Computed values

Ba$_{3}$S$_{4}$Br$_{2}$ (space group C2/c)
functional: r²SCAN+rVV10
formation enthalpy: -2.0 eV atom⁻¹

LaNi$_{2}$Ge$_{3}$ (space group I4/mmm)
functional: DFT-r2SCAN
formation enthalpy: -0.6 eV atom⁻¹

La$_{5}$GeBi$_{2}$ (space group Pbam)
functional: r²SCAN+rVV10
formation enthalpy: -1.0 eV atom⁻¹

B$_{18}$H$_{16}$S$_{2}$ (space group P2$_{1}$/c)
functional: r²SCAN+rVV10
formation enthalpy: -0.1 eV atom⁻¹

Ag$_{2}$As$_{2}$O$_{7}$ (space group C2/c)
functional: DFT-r2SCAN
formation enthalpy: -0.9 eV atom⁻¹

SrZnBe2F8 (space group C2/m)
functional: DFT-r2SCAN
formation enthalpy: -3.4 eV atom⁻¹

Ba$_{6}$AgI$_{5}$ (space group C2/m)
functional: r²SCAN+rVV10
formation enthalpy: -1.4 eV atom⁻¹

CaCu$_{2}$Si (space group R3m)
functional: DFT-r2SCAN
formation enthalpy: -0.3 eV atom⁻¹

Zr$_{2}$V$_{3}$Si$_{4}$ (space group P2$_{1}$/c)
functional: DFT-r2SCAN
formation enthalpy: -0.8 eV atom⁻¹

Sr$_{5}$Ga$_{4}$ (space group C2/m)
functional: DFT-r2SCAN
formation enthalpy: -0.4 eV atom⁻¹

Sc$_{6}$As$_{2}$Te$_{3}$Se (space group C2/m)
functional: DFT-r2SCAN
formation enthalpy: -1.5 eV atom⁻¹

SrCaPd$_{2}$Al$_{4}$ (space group Amm2)
functional: DFT-r2SCAN
formation enthalpy: -0.7 eV atom⁻¹

Ta$_{4}$Rh$_{5}$Ga (space group Pmmm)
functional: DFT-r2SCAN
formation enthalpy: -0.5 eV atom⁻¹

Fr$_{2}$PdSe$_{2}$ (space group Immm)
functional: r²SCAN+rVV10
formation enthalpy: -1.0 eV atom⁻¹

Sc$_{2}$NiSn$_{2}$ (space group C2/m)
functional: DFT-r2SCAN
formation enthalpy: -0.6 eV atom⁻¹

BaAg$_{7}$Al$_{5}$ (space group Imm2)
functional: DFT-r2SCAN
formation enthalpy: -0.1 eV atom⁻¹